DFT results

| crystal | symmetry | system | theory | E_vac − E_F [eV] |
|---|---|---|---|---|
| In2PdZr | No. 123 | (110) facet, 4.5 Å thick | PBEsol | 4.24 |